Calculated properties

CrSb2 (No. 58)
functional: rVV10
formation energy: 0.13 eV/atom

LaIr3 (No. 166)
functional: optB88-vdW
atomic volume: 18.9 Å³/atom

RuSe2 (Pa-3)
functional: r²SCAN
cohesive energy (Ec): 4.31 eV/atom
measured: cohesive energy 4.59 eV per atom (heats of formation)

VMoO5 (No. 85)
functional: rVV10
theoretical energy band gap: 0.65 eV
measured: optical gap 0.9 eV (direct allowed extrapolation, lower of two edges, photoacoustic spectroscopy)